Calculated properties

The (001) surface plane of UTcC$_2$ in Pnma (16.4 Å film) was studied in DFT-HSE06, where its work function equals 4.82 eV. N substituting for C in YAlCO in P63mc (1 in 8) was studied in DFT-HSE06, where its substitution energy equals -0.80 eV.